DFT results

Compound & Space group & Method & Formation energy per atom [eV/atom] \\
\hline
F8 Na6 Sr1 & R-3, #148 & r2SCAN meta-GGA & -3.10 \\
Co1 Mo1 N2 & P6$_{3}$/mmc, #194 & DFT-LDA & -0.40 \\